Relaxed structures from a DFT study of the In vacancy at the P core of the perfect 60° dislocation in InP (F-43m)

They can include metastable forms and reference structures, such as a clean host or a free molecule. Learned potentials proposed many of the starting structures, and made any amorphous part.

The defect in the dipole's cell (In287P288, charge -3), relaxed in r2SCAN:
575
Lattice="19.6787 -20.5315 -0.9592 23.5939 20.5315 0.4259 0 0 16.707" pbc="T T T"
P 23.926 -3.851 -0.058
In 19.029 -2.977 -0.064
In 26.334 -2.992 -0.054
P 16.692 -3.884 0.042
P 21.71 -7.264 0.127
P 29.086 -7.185 0.14
In 24.114 -6.415 0.094
P 31.568 -3.563 0.093
P 21.545 -17.546 0.2
In 24.033 -16.701 0.157
P 24.156 -14.116 0.215
In 26.606 -13.282 0.213
P 26.647 -10.679 0.192
In 21.785 -9.828 0.199
In 29.077 -9.806 0.216
In 16.897 -6.416 0.209
In 31.512 -6.224 0.192
In 16.826 -16.684 0.265
P 16.959 -14.128 0.335
In 19.361 -13.25 0.258
P 19.383 -10.691 0.261
P 11.433 -0.656 0.305
In 14.623 -9.839 0.396
P 14.542 -7.315 0.406
In 34.196 -2.89 0.409
P 12.242 -10.704 0.533
In 12.039 -3.095 0.473
In 9.809 -6.537 0.626
P 42.138 -0.472 0.581
In 37.474 0.44 0.614
P 9.734 -4.057 0.736
P 34.997 -0.414 0.695
P 7.41 -7.32 0.761
P 38.011 2.96 0.768
In 5.379 -2.932 0.891
In 33.455 4.069 0.94
In 35.863 7.315 0.888
In 8.646 0.34 1.01
P 33.447 6.573 1
P 6.062 -0.457 1.093
In 1.341 0.451 1.082
P 31.096 3.185 1.066
In 31.022 10.705 1.103
P 9.227 2.898 1.185
P 11.777 6.253 1.247
In 28.665 7.361 1.173
P 28.625 9.88 1.205
In 11.779 3.58 1.254
P 26.316 6.424 1.302
In 14.18 7.201 1.312
P 14.208 9.827 1.254
P 21.489 9.811 1.339
In 16.64 10.669 1.321
In 23.887 10.695 1.303
P 23.955 13.247 1.342
P 16.721 13.257 1.326
In 26.354 14.158 1.286
P 16.854 2.95 1.438
In 26.446 3.881 1.355
P 19.117 6.387 1.379
In 21.517 7.249 1.367
In 19.168 14.092 1.366
P 19.391 16.655 1.436
P 26.55 16.696 1.384
In 21.855 17.545 1.438
P 14.935 -0.565 1.471
P 24.108 2.959 1.466
In 19.252 3.818 1.469
In 17.256 0.395 1.646
P 22.158 -0.466 1.724
P 29.319 -0.417 1.714
In 24.518 0.425 1.71
P 20.271 -3.855 2.046
In 22.65 -2.994 2.005
In 31.421 0.862 2.026
P 27.672 -3.803 2.071
In 15.484 -3.003 2.12
In 30.112 -2.895 2.119
P 25.371 -7.25 2.194
In 20.482 -6.406 2.209
In 27.791 -6.384 2.21
P 17.952 -17.573 2.345
In 20.387 -16.673 2.292
P 20.536 -14.11 2.342
In 22.964 -13.256 2.303
P 22.997 -10.681 2.289
P 30.277 -10.726 2.317
In 25.419 -9.832 2.273
P 18.104 -7.28 2.298
P 32.725 -7.161 2.303
In 15.815 -13.233 2.434
In 18.193 -9.826 2.354
P 15.808 -10.696 2.474
In 13.358 -6.481 2.518
In 35.196 -6.391 2.451
P 13.212 -3.972 2.537
P 35.382 -3.809 2.505
In 11.046 -9.877 2.632
In 37.903 -2.992 2.568
P 10.997 -7.373 2.694
P 38.56 -0.486 2.696
In 41.024 0.429 2.672
In 34.048 0.684 2.825
In 6.293 -6.417 2.867
In 8.784 -3.136 2.898
In 36.96 3.926 2.869
P 6.376 -3.891 2.987
P 34.564 3.164 3.006
P 37.018 6.452 2.962
In 32.265 7.385 3.103
P 2.455 -0.434 3.176
In 4.955 0.443 3.176
P 5.5 2.984 3.238
In 29.92 4.053 3.167
P 29.874 6.559 3.247
P 32.22 9.892 3.175
P 9.54 -0.695 3.253
In 8.019 3.776 3.259
P 8.111 6.376 3.282
In 10.573 7.171 3.322
In 13 10.739 3.327
In 27.452 10.738 3.306
In 13.53 0.24 3.408
P 13.133 2.833 3.378
P 27.649 3.013 3.448
P 15.449 6.363 3.42
In 25.116 7.285 3.394
P 17.861 9.808 3.415
P 25.073 9.832 3.386
In 20.28 10.665 3.428
P 20.363 13.23 3.45
P 27.486 13.269 3.368
In 22.784 14.114 3.437
In 15.54 3.766 3.493
In 22.891 3.84 3.542
P 22.739 6.396 3.458
In 17.866 7.227 3.457
P 23.01 16.667 3.514
In 25.444 17.588 3.481
P 20.516 2.964 3.577
P 18.547 -0.462 3.777
P 25.757 -0.47 3.834
In 20.912 0.42 3.781
In 28.073 0.501 3.764
P 23.926 -3.851 4.119
In 19.038 -2.981 4.118
In 26.334 -2.991 4.123
P 16.7 -3.885 4.23
P 21.709 -7.265 4.304
P 29.086 -7.191 4.315
In 24.113 -6.415 4.271
P 31.567 -3.567 4.269
P 21.534 -17.541 4.382
In 16.827 -16.683 4.443
In 24.008 -16.681 4.375
P 24.15 -14.104 4.399
In 26.601 -13.278 4.412
In 19.361 -13.25 4.438
P 19.382 -10.691 4.439
P 26.645 -10.68 4.371
In 21.785 -9.83 4.377
In 29.077 -9.813 4.393
In 16.901 -6.419 4.39
In 31.511 -6.228 4.368
P 11.412 -0.633 4.436
P 16.958 -14.127 4.513
In 14.625 -9.845 4.578
P 14.547 -7.321 4.596
In 12.047 -3.086 4.645
In 34.195 -2.892 4.585
P 12.239 -10.697 4.706
In 9.824 -6.591 4.816
P 42.139 -0.469 4.754
In 37.472 0.44 4.79
P 7.409 -7.325 4.939
P 34.996 -0.415 4.872
P 38.012 2.96 4.944
P 9.778 -4.109 4.975
In 5.367 -2.932 5.101
In 33.456 4.07 5.115
In 35.862 7.32 5.063
P 31.096 3.185 5.242
P 33.447 6.574 5.175
P 6.035 -0.447 5.3
In 8.583 0.368 5.338
In 1.337 0.455 5.27
In 28.665 7.359 5.349
In 31.021 10.699 5.28
P 9.217 2.895 5.375
P 11.774 6.246 5.43
P 14.206 9.822 5.431
P 28.623 9.878 5.382
In 11.79 3.582 5.452
In 26.447 3.88 5.531
P 26.316 6.424 5.478
In 14.181 7.197 5.493
In 21.516 7.249 5.543
P 21.487 9.811 5.516
In 16.64 10.667 5.498
In 23.886 10.695 5.481
P 23.952 13.248 5.52
P 16.722 13.255 5.501
In 19.17 14.092 5.541
In 26.351 14.157 5.471
P 14.913 -0.56 5.65
P 16.853 2.95 5.618
P 24.109 2.959 5.643
In 19.253 3.817 5.646
P 19.115 6.386 5.555
P 19.396 16.655 5.609
P 26.543 16.7 5.566
In 21.863 17.544 5.61
In 17.247 0.394 5.818
P 22.161 -0.466 5.906
P 29.32 -0.417 5.89
In 24.521 0.425 5.89
P 20.275 -3.855 6.228
P 27.673 -3.803 6.246
In 22.654 -2.994 6.183
In 31.422 0.861 6.2
In 15.482 -3.001 6.302
In 30.112 -2.895 6.295
P 25.371 -7.25 6.37
In 20.484 -6.407 6.388
In 27.791 -6.384 6.385
P 17.951 -17.574 6.523
In 20.386 -16.673 6.483
P 20.535 -14.109 6.522
In 22.963 -13.255 6.496
P 22.997 -10.68 6.469
P 30.276 -10.728 6.494
In 18.193 -9.825 6.533
In 25.418 -9.831 6.454
P 18.105 -7.279 6.48
P 32.725 -7.162 6.479
In 15.816 -13.235 6.614
In 35.196 -6.391 6.627
P 15.809 -10.698 6.655
In 13.353 -6.465 6.697
P 13.202 -3.95 6.723
P 35.383 -3.81 6.68
In 37.904 -2.993 6.74
In 11.05 -9.886 6.817
In 41.022 0.429 6.848
P 11.004 -7.384 6.894
P 38.559 -0.486 6.87
In 6.29 -6.426 7.049
In 34.049 0.685 7.001
In 36.959 3.928 7.044
In 8.771 -3.155 7.11
P 37.016 6.455 7.136
P 6.364 -3.902 7.181
P 34.564 3.165 7.182
In 29.92 4.052 7.343
In 32.266 7.383 7.28
P 2.447 -0.434 7.358
In 4.946 0.44 7.414
P 5.498 2.98 7.427
P 29.874 6.557 7.423
P 32.222 9.89 7.352
P 9.479 -0.71 7.5
In 8.023 3.754 7.492
P 8.112 6.361 7.465
In 10.571 7.17 7.512
In 13 10.737 7.506
In 27.45 10.734 7.484
P 27.482 13.265 7.548
In 13.545 0.246 7.62
P 13.133 2.837 7.571
P 27.65 3.012 7.625
P 15.449 6.367 7.6
P 22.738 6.394 7.634
In 17.867 7.227 7.635
In 25.115 7.283 7.57
P 17.86 9.808 7.593
P 25.071 9.83 7.563
In 20.279 10.664 7.605
P 20.36 13.23 7.626
In 22.781 14.113 7.617
In 15.539 3.771 7.675
In 22.89 3.838 7.719
P 23.005 16.666 7.691
In 25.438 17.588 7.671
P 20.515 2.964 7.754
In 28.075 0.5 7.941
P 18.532 -0.459 7.954
P 25.76 -0.471 8.012
In 20.901 0.419 7.957
P 23.929 -3.851 8.297
In 19.035 -2.977 8.295
In 26.337 -2.992 8.3
In 24.115 -6.415 8.448
P 16.696 -3.878 8.411
P 31.569 -3.564 8.444
P 26.647 -10.682 8.547
P 21.711 -7.265 8.482
P 29.087 -7.186 8.489
In 31.512 -6.225 8.543
P 21.543 -17.545 8.563
In 16.826 -16.685 8.622
In 24.032 -16.699 8.59
P 24.156 -14.114 8.581
In 19.361 -13.251 8.618
In 26.608 -13.286 8.601
P 19.383 -10.692 8.617
In 21.786 -9.829 8.556
In 29.077 -9.808 8.57
In 16.898 -6.413 8.568
P 11.397 -0.619 8.605
P 16.959 -14.13 8.691
In 14.623 -9.836 8.755
P 14.542 -7.31 8.774
In 12.021 -3.076 8.841
In 34.197 -2.89 8.761
P 12.243 -10.702 8.89
P 42.132 -0.472 8.929
In 9.816 -6.572 9.005
P 34.997 -0.414 9.047
In 37.475 0.44 8.966
P 7.409 -7.33 9.118
P 38.01 2.96 9.12
P 9.756 -4.095 9.196
In 35.864 7.316 9.242
In 5.365 -2.93 9.311
In 33.456 4.07 9.293
P 31.097 3.185 9.42
P 33.447 6.574 9.353
P 6.052 -0.463 9.49
In 1.33 0.453 9.456
In 28.664 7.356 9.526
In 31.022 10.696 9.457
P 9.234 2.863 9.573
In 11.776 3.588 9.648
P 11.776 6.255 9.612
P 14.207 9.826 9.609
P 28.623 9.875 9.558
In 8.676 0.289 9.714
In 26.446 3.879 9.708
P 19.116 6.387 9.732
P 26.315 6.421 9.654
In 14.18 7.201 9.676
In 21.516 7.248 9.72
P 21.486 9.81 9.692
In 16.64 10.669 9.677
In 23.885 10.692 9.659
P 23.949 13.245 9.697
P 16.721 13.256 9.678
In 19.168 14.091 9.718
In 26.348 14.155 9.653
P 26.538 16.693 9.746
P 16.852 2.957 9.798
P 24.108 2.958 9.82
In 19.251 3.818 9.823
P 19.39 16.654 9.784
In 21.854 17.544 9.786
P 14.889 -0.539 9.854
In 17.23 0.401 9.998
P 22.159 -0.466 10.079
P 29.321 -0.416 10.068
In 24.518 0.425 10.064
P 20.274 -3.854 10.403
P 27.674 -3.802 10.424
In 22.652 -2.994 10.359
In 31.423 0.862 10.379
P 25.373 -7.249 10.547
In 15.465 -2.987 10.477
In 30.114 -2.894 10.472
P 22.998 -10.68 10.645
In 25.421 -9.831 10.628
In 20.483 -6.406 10.563
In 27.793 -6.383 10.562
P 17.951 -17.576 10.7
In 20.387 -16.679 10.659
P 20.538 -14.113 10.698
In 22.966 -13.255 10.67
P 30.279 -10.713 10.668
In 18.193 -9.824 10.709
P 18.105 -7.278 10.654
P 32.727 -7.154 10.655
In 15.815 -13.234 10.789
P 15.809 -10.697 10.829
In 35.198 -6.387 10.804
In 13.347 -6.449 10.877
P 13.193 -3.935 10.91
P 35.385 -3.806 10.857
In 37.906 -2.991 10.919
In 11.049 -9.882 10.995
P 38.561 -0.485 11.047
In 41.026 0.426 11.028
P 11.004 -7.382 11.073
In 6.29 -6.416 11.225
In 34.05 0.684 11.178
In 36.96 3.926 11.223
In 8.741 -3.015 11.307
P 37.017 6.452 11.315
P 6.362 -3.913 11.377
P 34.564 3.165 11.359
P 2.445 -0.443 11.528
In 29.92 4.053 11.521
In 32.265 7.385 11.458
P 32.221 9.891 11.531
In 4.981 0.389 11.636
P 5.547 2.947 11.61
P 8.123 6.348 11.64
P 29.874 6.558 11.601
In 10.567 7.184 11.692
In 25.113 7.28 11.747
P 25.069 9.825 11.74
In 13.002 10.747 11.682
In 27.448 10.729 11.659
P 27.484 13.256 11.724
In 13.397 0.238 11.781
P 13.117 2.854 11.761
P 27.649 3.013 11.802
In 8.115 3.713 11.754
P 15.453 6.367 11.777
P 22.736 6.392 11.811
In 17.866 7.227 11.811
P 17.862 9.809 11.77
In 20.279 10.664 11.782
P 20.358 13.229 11.803
In 22.778 14.111 11.793
In 25.422 17.59 11.843
P 20.513 2.964 11.931
In 15.519 3.765 11.851
In 22.888 3.837 11.896
P 22.993 16.663 11.866
P 9.23 -0.613 12.017
P 18.534 -0.46 12.123
In 20.9 0.418 12.13
In 28.073 0.5 12.117
P 25.758 -0.471 12.188
P 23.928 -3.851 12.473
In 19.029 -2.977 12.469
In 26.336 -2.991 12.476
In 24.115 -6.415 12.624
P 16.691 -3.878 12.58
P 31.57 -3.563 12.623
P 21.548 -17.551 12.736
In 24.039 -16.703 12.725
P 26.649 -10.678 12.722
In 21.786 -9.828 12.731
In 29.078 -9.805 12.746
P 21.711 -7.264 12.657
P 29.088 -7.184 12.668
In 16.897 -6.411 12.741
In 31.513 -6.223 12.721
In 16.826 -16.685 12.797
P 24.162 -14.115 12.752
In 19.362 -13.251 12.791
In 26.617 -13.282 12.758
P 19.384 -10.692 12.792
P 16.959 -14.13 12.866
In 14.623 -9.839 12.928
P 14.544 -7.315 12.943
In 34.198 -2.89 12.939
P 11.268 -0.575 12.865
In 11.98 -3.01 13.001
P 12.242 -10.703 13.066
P 42.138 -0.472 13.11
In 37.476 0.439 13.144
In 9.813 -6.558 13.177
P 34.999 -0.414 13.225
P 7.409 -7.328 13.295
P 9.744 -4.092 13.341
P 38.01 2.959 13.298
In 35.863 7.316 13.419
In 5.266 -2.903 13.457
In 33.455 4.07 13.47
P 33.446 6.573 13.53
P 6.163 -0.568 13.616
In 1.344 0.442 13.628
P 31.096 3.185 13.596
In 31.02 10.701 13.636
P 9.321 2.68 13.735
In 28.663 7.358 13.704
P 28.622 9.876 13.736
In 11.695 3.64 13.8
P 11.802 6.301 13.784
P 26.315 6.422 13.832
In 14.194 7.228 13.848
P 14.218 9.848 13.785
In 23.879 10.683 13.835
In 26.335 14.13 13.825
In 26.446 3.879 13.885
P 19.113 6.384 13.909
In 21.512 7.243 13.897
P 21.481 9.804 13.87
In 16.648 10.681 13.852
P 23.937 13.231 13.874
P 16.726 13.266 13.856
In 19.172 14.097 13.895
P 26.488 16.658 13.922
P 14.895 -0.557 13.986
P 16.847 2.952 13.971
P 24.107 2.958 13.997
In 19.245 3.814 14
P 19.394 16.658 13.963
In 21.859 17.545 13.966
P 29.32 -0.416 14.244
In 17.223 0.394 14.162
In 24.517 0.425 14.241
P 22.158 -0.466 14.254
In 22.65 -2.994 14.535
P 20.272 -3.854 14.577
P 27.673 -3.802 14.601
In 15.459 -2.99 14.647
In 30.113 -2.894 14.649
In 31.423 0.861 14.554
P 25.372 -7.249 14.724
In 20.482 -6.405 14.739
In 27.792 -6.383 14.74
In 20.388 -16.678 14.824
In 22.967 -13.255 14.835
P 22.998 -10.68 14.82
P 30.279 -10.712 14.849
In 25.421 -9.83 14.803
P 18.105 -7.279 14.828
P 32.727 -7.154 14.834
P 17.951 -17.575 14.876
P 20.538 -14.112 14.872
In 18.193 -9.825 14.883
In 15.815 -13.234 14.965
P 15.809 -10.698 15.004
In 13.345 -6.455 15.039
In 35.199 -6.386 14.982
P 13.184 -3.947 15.044
P 35.385 -3.806 15.035
In 37.906 -2.991 15.097
In 11.047 -9.883 15.171
P 11.001 -7.383 15.242
P 38.562 -0.485 15.227
In 41.026 0.426 15.204
In 6.313 -6.378 15.397
In 8.782 -2.886 15.396
In 34.049 0.684 15.355
In 36.959 3.925 15.399
P 6.414 -3.862 15.493
P 34.564 3.164 15.536
P 37.017 6.451 15.492
P 9.731 -0.496 15.603
In 5.011 0.386 15.622
In 32.264 7.383 15.635
P 2.461 -0.446 15.712
In 8.112 3.729 15.693
In 29.919 4.052 15.698
P 32.22 9.889 15.707
P 5.549 2.947 15.756
P 8.123 6.358 15.809
P 29.873 6.557 15.778
In 27.457 10.745 15.837
P 13.125 2.848 15.89
In 10.569 7.186 15.851
In 25.116 7.286 15.924
P 17.862 9.809 15.946
P 25.078 9.833 15.916
In 13.002 10.747 15.858
P 27.505 13.276 15.898
In 13.507 0.243 15.951
P 27.649 3.012 15.979
In 15.521 3.766 16.025
P 15.454 6.368 15.951
P 22.739 6.395 15.988
In 17.867 7.228 15.989
In 20.28 10.664 15.96
P 20.359 13.229 15.981
In 22.778 14.111 15.971
In 25.422 17.591 16.021
P 20.514 2.965 16.106
In 22.889 3.839 16.072
P 22.993 16.663 16.051
P 18.534 -0.46 16.296
In 20.9 0.418 16.306
In 28.073 0.5 16.294
P 25.757 -0.471 16.364
